Simulation summary

SiH3(NiPr2) adsorbed on fluorinated bixbyite In2O3(111), with 3.4 bridging F per nm², coverage 0.56 per nm², intact | r²SCAN+rVV10 (remark: not checked against measurements; at best metastable, as a reacted form is lower in r2SCAN+rVV10; a bond of the surface opens) | adsorption energy (negative if bound) -1.14 eV
elementary step cyclo[CCH(O)CH2CH2CHCHCH2CH2]* → cyclo[CCH(O)CH2CH2CCHCH2CH2]* + H* on the Rh(100) surface | optB88-vdW//rev-vdW-DF2 (remark: the same calculation in rev-vdW-DF2 missed its lab check) | activation barrier from the adsorbed reactant 0.35 eV